Calculated properties

WC gives a (010)-oriented surface of Sn2Sb2Se5 (Cm) (5.9 Å film) an electron affinity (EA) of 3.67 eV.
GGA-PBE gives a (001)-oriented surface of scheelite-type AgReO4 (11.6 Å film) an electron affinity (EA) of 5.19 eV.
PBE+D3(BJ) predicts that the (10-10) surface of wurtzite CdSe (P63mc) (15.2 Å film) has an electron affinity (EA) of 4.62 eV. In the lab, CdSe (P63mc) shows an electron affinity of 4.95 eV (approximate value).
LDA predicts that a (110)-oriented surface of Ta2O5 (Cmmm) (11.0 Å film) has an electron affinity (EA) of 4.41 eV. When Ta2O5 (phase not stated) is measured, the electron affinity is 3.3 eV.
LAK predicts that a (10-10)-oriented surface of B4 MgO (14.3 Å film) has an electron affinity (EA) of 2.35 eV. Measurements on MgO (Fm-3m) find an electron affinity of 1 eV.
GGA-PBEsol gives a (010)-oriented surface of GeSiO4 (Pc) (14.1 Å film) an electron affinity (EA) of 5.05 eV.
PBE+D3 predicts that a sheet of InGaSe2 (R3m) (1 layer) (remark: doubtful) has an electron affinity (EA) of 4.26 eV.
PW91 gives a (11-20)-oriented surface of Ga2AlP2As (P3m1) (5.9 Å film) an electron affinity (EA) of 4.91 eV.
LDA gives a 2D sheet of 3R-WS2 (R3m) (1 layer) an electron affinity (EA) of 4.03 eV.
WC gives a film, in (111) orientation, of Rb2S (about 9 Å thick, with Na for the outermost Rb) an electron affinity (EA) of 2.05 eV.
GGA-PBEsol gives a film, in (111) orientation, of CaF2 (about 13 Å thick, with Br for the outermost F) an electron affinity (EA) of 3.37 eV.
optB86b-vdW gives the (010) surface of Ba3Zn2As4 (C2/m) (9.0 Å film) an electron affinity (EA) of 3.14 eV.
HSE predicts that a 2D sheet of PtS2 (P-3m1) (1 layer) has an electron affinity (EA) of 4.36 eV.
PBEsol+D3 predicts that a (010)-oriented surface of LiBC5 (Amm2) (7.6 Å film) has an electron affinity (EA) of 4.51 eV.
GGA-PBE gives the (010) surface of InGaAlAs3 (Imm2) (8.3 Å film) an electron affinity (EA) of 3.93 eV.
GGA-PBE gives a (001)-oriented surface of rutile GeO2 (7.2 Å film) an electron affinity (EA) of 6.35 eV.
PBE0@PBE gives a sheet of WTe2 (R3m) (2 layers) (remark: doubtful) an electron affinity (EA) of 3.10 eV.
GGA-PBEsol gives a (010)-oriented surface of CsCrCl3 (C2/m) (7.1 Å film) (remark: not the ground state) an electron affinity (EA) of 3.37 eV.
HSE06@PBE predicts that a (110)-oriented surface of Rb2BrI (P4/mmm) (14.2 Å film) has an electron affinity (EA) of 1.42 eV.
GGA-PBE predicts that a (11-20)-oriented surface of PbSnTe3 (R3m) (6.5 Å film) has an electron affinity (EA) of 4.41 eV.
GGA-PBE gives a (110)-oriented surface of ScGaAl2N4 (P4mm) (4.3 Å film) an electron affinity (EA) of 3.12 eV.
PBE+D3(BJ) predicts that a (11-20)-oriented surface of CuInS2 (P3m1) (3.9 Å film) has an electron affinity (EA) of 4.10 eV. In the lab, CuInS2 (chalcopyrite, I-42d) shows an electron affinity of 4.04 eV.
GGA-PBEsol predicts that a (010)-oriented surface of In2Hf2O7 (C2/m) (9.0 Å film) has an electron affinity (EA) of 4.35 eV.
r²SCAN predicts that a (010)-oriented surface of Li5AlO4 (Pmmn) (12.8 Å film) has an electron affinity (EA) of 1.32 eV.
r²SCAN+rVV10 gives a sheet of MnPS3 (C2/m) (2 layers) (remark: not the ground state) an electron affinity (EA) of 4.88 eV.
PBE0@PBE gives the (110) surface of H4NBr (P-43m) (5.6 Å film) an electron affinity (EA) of 1.24 eV.
HSE06@PBE gives a sheet of 3R-MoS2 (R3m) (2 layers) (remark: doubtful) an electron affinity (EA) of 3.85 eV. When MoS2 (P63/mmc) is measured, the electron affinity is 4 eV.
WC gives the (10-10) surface of LiIO3 (P63) (18.7 Å film) an electron affinity (EA) of 3.36 eV.
GGA-PBE gives the (11-20) surface of Si2GeSn (R3m) (6.2 Å film, hydrogen-capped) an electron affinity (EA) of 3.26 eV.
HSE06@PBE gives a (11-20)-oriented surface of wurtzite ZnTe (6.4 Å film) an electron affinity (EA) of 3.25 eV. When ZnTe (zincblende, F-43m) is measured, the electron affinity is 3.53 eV.
LDA gives a (100)-oriented surface of BaZnAsF (P4/nmm) (8.4 Å film) an electron affinity (EA) of 2.88 eV.
r²SCAN predicts that a (100)-oriented surface of N-melilite La2Si3N4O3 (11.7 Å film) has an electron affinity (EA) of 1.88 eV.